Simulation summary

According to r2SCAN meta-GGA, neutral interstitial Sr in Ba₂Pd₉Sr [C2/m, No. 12] (simulation box of 36 atoms) has a density of states within about 0.4 eV of the Fermi energy of 0.535 states/eV per atom.